First-principles data

HfTiO4 (space group I41md), +2.25% biaxial strain in the (001) plane; PBEsol; harmonic average of the effective mass of holes over crystal directions: 3.487 m0; total energy per atom referenced to zero strain: 12.34 meV/atom; ⟨σ$_∥$⟩ (tension positive): 7.697 GPa
SrTiO3 (space group P4mm); GW (G0W0 from PBEsol); calculated smallest direct gap: 3.856 eV; vs measured: SrTiO3 (cubic perovskite, Pm-3m): smallest direct gap 3.75 eV (Γ-Γ)
Ti$_2$Mo$_3$Ni (space group P3m1, trigonal); PBEsol; volume per atom: 14.9 Å^3/atom
InBAsSb (space group R3m, rhombohedral); PET-OMat-S (machine-learned potential); softest optical mode frequency at q = 0 (negative if unstable): 24.56 cm⁻¹
cubic Ag$_2$O; LDA (remark: doubtful); elastic constant C$_{11}$: 97.19 GPa; elastic constant C$_{12}$: 96.62 GPa
SrSnHfZrO6 (space group R3m), -1% biaxial strain in the (0001) plane; PBE (remark: doubtful); CBM effective mass: 0.88 m0
CsPbFBr2 (space group P4/mmm); PBE0; calculated smallest direct gap: 3.110 eV
sinoite (Si$_2$N$_2$O), under uniaxial strain of -1% in the [100] direction; PET-MAD-S 1.6+D3(BJ) (machine-learned potential); softest optical mode frequency at q = 0 (negative if unstable): 178.9 cm⁻¹
LiBaB3S6 (space group Cc); PBE; CBM effective mass: 1.58 m0
AlF$_3$ (space group Pm-3m, cubic), -3% isotropic strain within the (001) plane; PBEsol; CBM effective mass: 0.55 m0
OsCoSb$_4$ (space group P2/m, monoclinic), +2% equibiaxial strain in (001), other strain components zero; SevenNet-l3i5 (machine-learned potential); total energy per atom referenced to zero strain: 11.26 meV/atom; ⟨σ$_∥$⟩ (tension positive): 4.056 GPa
Ti3Nb3Al2C4 (space group P-3m1), -1% biaxial strain in the (0001) plane; rSCAN; volume per atom: 13.0 Å^3/atom